First-principles data

magnesium oxide MgO (space group No. 225), hydrogen–hydrogen defect pair (Hᵢ–Hᵢ), charge -1, spin 1/2, about D2h symmetry, nucleus: O with 6 Mg at 2.05 to 2.19 Å and 1 H at 2.21 Å, 2.21 Å from the atom with the most spin, mean of 4 alike / r2SCAN on HSE06 geometries (remark: this charge is never the stable one; in a test radical the isotropic part was over 25% off the all-electron value) / isotropic part of the ¹⁷O hyperfine tensor: -55.4 MHz / b(¹⁷O) in A∥ = a + 2b: -7.83 MHz
alpha-quartz SiO2 (space group P3221), interstitial N, charge -2, spin 1/2, about C1 symmetry, nucleus: O with 2 Si at 1.58 to 1.74 Å, 2.57 Å from the atom with the most spin / hybrid DFT (HSE06) (remark: this charge is never the stable one) / isotropic part of the ¹⁷O hyperfine tensor: 2.14 MHz / b(¹⁷O) in A∥ = a + 2b: -1.34 MHz / eQV_zz/h at the ¹⁷O nucleus: -4.86 MHz / η_EFG: 0.54 / Voronoi spin population of the atom: 0.004 electrons / p contribution to the site's PAW-sphere spin magnetisation: 0.004 electrons
indium gallium zinc oxide InGaZnO₄ (space group No. 10), fluorine–lithium defect pair (F_O–Li_Zn), Ga and Zn ordered in rows, charge +2, spin 1, on the O site with 3 In and 1 Zn at a mean 2.12 Å, about C1 symmetry, nucleus: O with 1 Ga at 1.91 Å, 1 Li at 1.96 Å and 1 Zn at 2.03 Å, with the most spin, mean of 2 alike / hybrid DFT (HSE06) / isotropic part of the ¹⁷O hyperfine tensor: -25.6 MHz / b(¹⁷O) in A∥ = a + 2b: -62.8 MHz / eQV_zz/h at the ¹⁷O nucleus: -13.2 MHz / η_EFG: 0.37 / Voronoi spin population of the atom: 0.828 electrons / s-orbital spin population in the atom's PAW sphere: 0.012 electrons
monoclinic HfO₂ (space group No. 14), cobalt interstitial (Coᵢ), charge +2, spin 1/2, about Ci symmetry, nucleus: O with 4 Hf at 2.17 to 2.23 Å, 3.1 Å from the atom with the most spin, mean of 2 alike / r2SCAN on HSE06 geometries (remark: in a test radical the isotropic part was over 25% off the all-electron value) / isotropic part of the ¹⁷O hyperfine tensor: -0.41 MHz / b(¹⁷O) in A∥ = a + 2b: -0.59 MHz
anatase (TiO₂), iron dopant on a titanium site (Fe_Ti), charge -1, spin 5/2, about D2d symmetry, nucleus: O with 2 Ti at 1.90 to 1.91 Å and 1 Fe at 2.04 Å, 2.04 Å from the atom with the most spin, mean of 2 alike / PBEsol on HSE06 geometries / isotropic part of the ¹⁷O hyperfine tensor: -10.0 MHz / b(¹⁷O) in A∥ = a + 2b: -2.33 MHz / eQV_zz/h at the ¹⁷O nucleus: 0.93 MHz / Voronoi spin population of the atom: 0.132 electrons
alpha-Al₂O₃ (space group No. 167), aluminum vacancy (V_Al), charge +1, spin 1, about C1 symmetry, nucleus: O with 4 Al at 1.86 to 1.99 Å, 2.3 Å from the atom with the most spin / hybrid DFT (HSE06) (remark: the state is in doubt) / isotropic part of the ¹⁷O hyperfine tensor: -13.7 MHz / b(¹⁷O) in A∥ = a + 2b: -10.8 MHz / eQV_zz/h at the ¹⁷O nucleus: 3.03 MHz / η_EFG: 0.64 / Voronoi spin population of the atom: 0.122 electrons / s-orbital spin population in the atom's PAW sphere: 0.004 electrons
HfZrO4 (space group Pc), interstitial N, polar orthorhombic phase, Hf and Zr in alternate (001) planes, charge -2, spin 1/2, about C1 symmetry, nucleus: O with 2 Zr at 2.03 to 2.61 Å and 2 Hf at 2.08 to 2.15 Å, 2.55 Å from the atom with the most spin / r2SCAN on HSE06 geometries (remark: this charge is never the stable one; in a test radical the isotropic part was over 25% off the all-electron value) / isotropic part of the ¹⁷O hyperfine tensor: -13.0 MHz / b(¹⁷O) in A∥ = a + 2b: -4.36 MHz
HfSiO₄ (space group No. 141), silicon-on-hafnium antisite (Si_Hf), charge +1, spin 1/2, about C1 symmetry, nucleus: O with 1 Si at 1.67 Å and 1 Hf at 2.15 Å, with the most spin / DD-PBE0 on HSE06 geometries (remark: a lower, rearranged state exists) / isotropic part of the ¹⁷O hyperfine tensor: -52.5 MHz / b(¹⁷O) in A∥ = a + 2b: -119 MHz / eQV_zz/h at the ¹⁷O nucleus: -13.2 MHz / Voronoi spin population of the atom: 0.766 electrons
wurtzite ZnO (space group No. 186), copper–fluorine defect pair (Cu_Zn–F_O), charge +1, spin 1/2, about Cs symmetry, nucleus: O with 1 Cu at 1.87 Å and 3 Zn at 1.97 to 2.01 Å, 1.87 Å from the atom with the most spin, mean of 2 alike / r2SCAN on HSE06 geometries (remark: in a test radical the isotropic part was over 25% off the all-electron value) / isotropic part of the ¹⁷O hyperfine tensor: -18.1 MHz / b(¹⁷O) in A∥ = a + 2b: -14.8 MHz
bixbyite In₂O₃ (space group No. 206), indium–oxygen divacancy (V_In–V_O), charge 0, spin 1/2, on the In site with 6 O at a mean 2.19 Å, about C1 symmetry, nucleus: O with 4 In at 2.18 to 2.24 Å, 2.66 Å from the atom with the most spin / PBEsol on HSE06 geometries (remark: this charge is never the stable one) / isotropic part of the ¹⁷O hyperfine tensor: -7.25 MHz / b(¹⁷O) in A∥ = a + 2b: -17.2 MHz / eQV_zz/h at the ¹⁷O nucleus: -1.15 MHz / Voronoi spin population of the atom: 0.105 electrons
β-Ga2O3 (space group C2/m), N on O's site, charge 0, spin 1/2, on the O site with 3 Ga at a mean 1.87 Å, about Cs symmetry, nucleus: O with 3 Ga at 1.84 to 1.95 Å, 2.95 Å from the atom with the most spin / r2SCAN on HSE06 geometries (remark: in a test radical the isotropic part was over 25% off the all-electron value) / isotropic part of the ¹⁷O hyperfine tensor: -5.67 MHz / b(¹⁷O) in A∥ = a + 2b: -5.13 MHz
rutile GeO₂ (space group No. 136), germanium–oxygen divacancy (V_Ge–V_O), charge -1, spin 1/2, about Cs symmetry, nucleus: O with 2 Ge at 1.90 to 1.91 Å, with the most spin / r2SCAN on HSE06 geometries (remark: in a test radical the isotropic part was over 25% off the all-electron value) / isotropic part of the ¹⁷O hyperfine tensor: -93.1 MHz / b(¹⁷O) in A∥ = a + 2b: -118 MHz